Calculated properties

crystal, symmetry, system, method, remark, result, experiment
Sr₂MnO₄, #139, uniaxially strained by +2% along [110], PET-OMat-S (machine-learned potential), -, strain energy 2.742 meV/atom; σ_uniaxial (tensile > 0) 3.182 GPa, -
TaNbO5, I4mm, -, DFT (r2SCAN), -, volume per atom 18.8 Å³ per atom, -
Cu, #225, -, GFN1-xTB (tight binding), -, bulk modulus 72 GPa, bulk modulus 140 GPa (cold-drawn)
MgZn3O4, P3m1, -2.25% biaxial strain in the (10-10) plane, MACE-MPA-0+D3(BJ) (machine-learned potential), -, strain energy 6.572 meV/atom; average of the two in-plane principal stresses (tension taken as positive) -3.796 GPa, -
K2TaVO6, P4/mmm, -, DFT (r2SCAN), doubtful: the gap is so narrow that the bands may be inverted, me* 0.37 mₑ, -
La₂GeBr₂, #166, -, MACE-MPA-0+D3(BJ) (machine-learned potential), -, formation energy from the elements -1.68 eV/atom, -
VMoGe₄, #11, -, DFT-PBEsol, -, theoretical energy band gap 0.00 eV, -
Na₆VWO₈, #3, -, hybrid DFT (HSE06), -, total magnetic moment per atom 0.06 μ_B/atom, -